Simulation summary

According to G0W0 from r²SCAN, rhombohedral AlInO<sub>3</sub> (space group R-3) has a complexity factor of the holes by G0W0 of 6.7, a hole mass by G0W0, in the lightest direction of 1.64 mₑ, a hole mass by G0W0, in the heaviest direction of 2.90 mₑ, an assured complexity factor of the holes by G0W0 of 6.7 and an assured density-of-states mass of the holes by G0W0 of 8.20 mₑ.

According to r²SCAN+rVV10, an orthorhombic Cs<sub>3</sub>AsTe<sub>4</sub>(100) slab (space group Pnma) (remark: perhaps lowered by a distortion) has a surface energy of 0.30 J/m2.

At the r2SCAN meta-GGA level, monoclinic ZnSb<sub>2</sub> (space group C2/c) shows a bulk modulus of 48 GPa.

At the r2SCAN meta-GGA level, monoclinic Li<sub>5</sub>Si<sub>2</sub>B<sub>12</sub> (space group P2<sub>1</sub>/m) shows a formation energy of -0.21 eV/atom.

According to r²SCAN+rVV10, cubic Y<sub>3</sub>SrTe<sub>4</sub> (space group Pm-3m) has a volume of 30.5 Å³/atom.

At the r2SCAN meta-GGA level, CaMgMn2O4 (space group R-3m) shows a magnetic moment of 0.00 μB/atom.

According to r2SCAN meta-GGA, orthorhombic NiScHo (space group Pnma) has a formation energy of -0.33 eV/atom.

At the r2SCAN meta-GGA level, tetragonal VTaTiO<sub>6</sub> (space group P4<sub>2</sub>nm) (remark: the magnetic order is undecided) shows a largest atomic moment of 1.47 μB, a magnetisation of 0.24 T and a lead of parallel spins over the best other order of -4 meV per magnetic atom.